With r2SCAN on r2SCAN+rVV10 geometries, we obtain for an N atom (in C6H18MoN3; bonded to 2 C and Mo; one of 3 alike) of reacted Mo(NMe2)4 (split into C6H18MoN3 (on O) and C2H6N (on Si)) on dried amorphous SiO2, with strained, exposed Si and 1.4 free OH per nm² (coverage 0.69 per nm²) (remark: one small patch, and a learned potential made the glass; the surface is metastable, as it has a lower form; other products may be lower) a Bader charge of N (ground state) of -1.15 e, a Bader charge of N (with the core hole, counting its charge) of -1.15 e, an adsorbate's gain of Bader electrons with the core hole (which overstates the charge transfer) of 0.17 and a range of the initial-state N 1s shifts over the like atoms (highest less lowest) of 0.36 eV.
Calculations on a Ge atom occupying an Al lattice site in AlN (charge -1, atom: N with 3 Al at 1.86 to 1.88 Å and 1 Ge at 2.02 Å, 2.0 Å from the defect) with r2SCAN yield a Bader charge of N (ground state) of -2.20 e and a change in the Bader charge of N (from the perfect crystal) of 0.21 e.
With r2SCAN on r2SCAN+rVV10 geometries, we obtain for an N atom (in C12H33HfN4; bonded to H, 2 C and Hf; donating an H bond to O) of reacted Hf(NEtMe)4 (turned into C12H33HfN4 (with H from the slab, on O and Zr)) on hydroxylated monoclinic ZrO2(-111), with 4.5 bridging OH per nm² (coverage 0.75 per nm²) (remark: other products may be lower) a Bader charge of N (ground state) of -1.22 e, a Bader charge of N (with the core hole, counting its charge) of -1.22 e and an adsorbate's gain of Bader electrons with the core hole (which overstates the charge transfer) of 0.14.
With r2SCAN on r2SCAN+rVV10 geometries, we obtain for an N atom (bonded to 2 H and 2 C) of intact adsorbed HNMe2 on O/TiN(111) (1 ML in bulk-continuation N sites, 1/3 of the O present as OH) (coverage 1.08 per nm²) (remark: an idealized termination; at best metastable, as a reacted form is lower) a Bader charge of N (ground state) of -1.16 e.
With r2SCAN on r2SCAN+rVV10 geometries, we obtain for an N atom (in C2H5N; bonded to 2 C, and to 2 Mo of the surface) of the adsorbed product of the step NMe2* → MeN=CH2* + H* (earlier: NMe2 is adsorbed alone) on bare Mo(110) (coverage 0.89 per nm²) (remark: the product may have lower forms) a Bader charge of N (ground state) of -1.25 e, a Bader charge of N (with the core hole, counting its charge) of -1.22 e and an adsorbate's gain of Bader electrons with the core hole (which overstates the charge transfer) of 0.66.
With r2SCAN, we obtain for a B atom occupying a Ga lattice site in GaN (charge 0, atom: N with 1 B at 1.66 Å and 3 Ga at 2.00 Å, 1.7 Å from the defect) a Bader charge of N (ground state) of -1.73 e and a change in the Bader charge of N (from the perfect crystal) of -0.12 e.
With r2SCAN on r2SCAN+rVV10 geometries, we obtain for an N atom (bonded to 2 C and Ti; one of 2 alike) of intact adsorbed Ti(NMe2)4 on bare NiAl(110) (coverage 1.08 per nm²) (remark: the hole is probably overscreened in this small cell) a Bader charge of N (with the core hole, counting its charge) of -1.17 e and an adsorbate's gain of Bader electrons with the core hole (which overstates the charge transfer) of 0.76.
Calculations on a surface N atom (bonded to 2 H and Si, and to Hf of the adsorbate; donating an H bond to N; level with the adsorbate-free surface's top heavy atom) beside the adsorbed product of the step N-H* + HfCl4 → N-HfCl3* + HCl on β-Si3N4(10-10) termination carrying 4.5 NH2 + 4.5 NH per nm² (coverage 0.76 per nm²) with r2SCAN on r2SCAN+rVV10 geometries (remark: the product may have lower forms) yield a Bader charge of N (ground state) of -1.68 e and a Bader charge of N (with the core hole, counting its charge) of -1.47 e.
Calculations on an N atom (bonded to 2 C and Si, and to Cu of the surface) of intact adsorbed SiMe3(NMe2) on bare Cu(111) (coverage 1.14 per nm²) with r2SCAN on r2SCAN+rVV10 geometries (remark: the hole is probably overscreened in this small cell) yield a Bader charge of N (with the core hole, counting its charge) of -1.30 e and an adsorbate's gain of Bader electrons with the core hole (which overstates the charge transfer) of 0.36.
With r2SCAN, we obtain for interstitial N next to interstitial N in monoclinic HfO2 (P21/c) (charge -2, on the O site with 3 Hf at 2.04 to 2.14 Å, atom: N with 1 N at 1.24 Å and 3 Hf at 2.19 to 2.60 Å, part of the defect) a Bader charge of N (ground state) of -0.55 e.
Calculations on the P–N complex (P_C–N_C) in 4H-SiC (P6_3mc, #186) (4H polytype, charge 0, on the C site with 4 Si at 1.89 Å and the C site with 4 Si at 1.88 to 1.90 Å, atom: N with 4 Si at 1.82 to 1.97 Å, part of the defect) with r2SCAN yield a Bader charge of N (ground state) of -2.32 e.
With r2SCAN on r2SCAN+rVV10 geometries, we obtain for an N atom (in C8H24N4Ta; bonded to 2 C and Ta, and to Si of the surface) of reacted Ta(NMe2)5 (split into C8H24N4Ta (on Co and Si) and C2H6N (on Si)) on clean CoSi2(111) surface with Si–Co–Si trilayer termination (coverage 0.91 per nm²) (remark: other products may be lower) a Bader charge of N (ground state) of -1.48 e, a Bader charge of N (with the core hole, counting its charge) of -1.31 e and an adsorbate's gain of Bader electrons with the core hole (which overstates the charge transfer) of 0.57.
With r2SCAN, we obtain for the vacancy–O complex (V_Si–O_N) in Si2N2O (Cmc2_1, #36) (charge +1, atom: N with 1 N at 1.27 Å and 1 O at 1.33 Å, part of the defect) a Bader charge of N (ground state) of 0.23 e.
With r2SCAN on r2SCAN+rVV10 geometries, we obtain for an N atom (in C10H31N5Ta; bonded to H, 2 C and Ta; donating an H bond to O) of reacted Ta(NMe2)5 (turned into C10H31N5Ta (with H from the slab, on Ga and O)) on am-InGaZnO4 with a surface OH concentration of 6.9 per nm² (coverage 0.86 per nm²) (remark: one small patch, and a learned potential made the glass; the surface is metastable, as it has a lower form; other products may be lower) a Bader charge of N (ground state) of -1.25 e, a Bader charge of N (with the core hole, counting its charge) of -1.21 e and an adsorbate's gain of Bader electrons with the core hole (which overstates the charge transfer) of 0.14.
Calculations on an N atom (bonded to 3 C; one of 2 alike) of intact adsorbed 1,3-dimethylimidazol-2-ylidene on ruthenium (0001) bearing a complete H adlayer in the fcc positions (coverage 0.99 per nm²) with r2SCAN on r2SCAN+rVV10 geometries (remark: at best metastable, as a reacted form is lower) yield a Bader charge of N (ground state) of -1.32 e.
Calculations on one additional N atom incorporated in an amorphous WN matrix (in one cell, at the highest saddle of the easiest endless path, with nearby atoms N 1.75, W 1.86, W 1.93 Å away) with r2SCAN (remark: a learned potential made the glass) yield a Bader charge of N of -0.82 e, a rough partial volume of N of 5.1 Å³ and a largest displacement of a host atom (one of W) of 0.36 Å.